DFT results

Crystal; Space group; Case; Functional; Remark; Result; measured
ZnSnBr6; -; 2D sheet, isotropic in-plane strain of +2%; DFT (PBEsol); doubtful; directional harmonic mean hole mass ⟨1/m_h*⟩⁻¹ 3.419 m_e; -
NaHZnSiO4; P2_12_12_1, #19; +2.25% (100) biaxial strain, out-of-plane dimension fixed; DFT (PBEsol); -; "strain energy per atom 5.426 meV per atom; average in-plane stress (σ_xx + σ_yy)/2 (tensile > 0) 3.653 GPa"; -
cubic BaZrO3; Pm-3m; -; DFT (PBEsol); -; theoretical energy band gap 3.1 eV; band gap 5.3 eV (cubic perovskite)
zinc-blende ZnTe; -; -; WC; -; B_0 51 GPa; bulk modulus 51 GPa (zincblende)